First-principles data

At the DFT-r2SCAN level, a Zn atom (neighbours O at 1.90, 1.98 and 2.10 Å; H at 1.68 Å; nearest metal Zn at 2.78 Å; 1.68 Å from the defect) at an O vacancy holding one H (charge 0; as H on metal; the missing O was bonded to 1 Ga and 3 Zn; nearest metals Ga at 2.0 Å, Zn at 2.0 Å, Zn at 2.3 Å, Zn at 2.6 Å and Ga at 3.5 Å) in non-crystalline Ga-Zn oxide of metal composition Ga:Zn = 1:2 (remark: not checked against measurements; a learned potential made the glass; the isotropic part lacks core polarization; this form is never the stable one in HSE06) shows a ⁶⁷Zn Fermi contact coupling constant of 16.7 MHz, a smallest-magnitude principal component of the zinc-67 hyperfine interaction of 15.2 MHz, an intermediate-magnitude principal value of the ⁶⁷Zn hyperfine tensor of 15.6 MHz and a ⁶⁷Zn hyperfine coupling Azz (largest-magnitude principal value) of 19.3 MHz.

At the LAK on r²SCAN geometries level, an O atom (bonded to 2 In, 1 Ga and 1 Zn; to 2 In and 1 Zn without the defect; 1.64 Å from the defect) at an O vacancy holding one H (charge -1; as H on metal; the missing O was bonded to 2 In and 1 Zn; nearest metals Ga at 1.1 Å, Zn at 1.8 Å, Zn at 2.0 Å, In at 3.3 Å and Zn at 3.4 Å) in amorphous In-Ga-Zn-O (In:Ga:Zn = 3:1:1) (remark: such values missed their lab check; a learned potential made the glass; it may ionize in a larger cell; metals trap two of the electrons, and in HSE06 such forms are almost never as stable as charge +1) shows a nuclear quadrupole coupling constant C_Q of ¹⁷O of -2.63 MHz.